First-principles data

We ran DD-RSH-CAM on aluminum-site antimony (SbAl) in luzonite Ga$_3$AlAs$_4$ (alloy with an ordered atomic arrangement) and found that its nearest-neighbor Sb-As distance (charge state +2) is 2.59 angstrom, its Sb displacement from the ideal lattice site, charge state +2 is 0.00 angstrom, its nearest-neighbor Sb-As distance (charge state -1) is 2.64 angstrom and its Sb displacement from the ideal lattice site, charge state -1 is 0.97 angstrom.